| Crystal | Case | Theory | Remark | Ionization potential [eV] |
|---|---|---|---|---|
| WSeTe | nanosheet | rev-vdW-DF2 | doubtful | 5.4 |
| HfS2 | nanosheet, biaxial strain ε_∥ = +2.25% | DFT-HSE06 | - | 7.1 |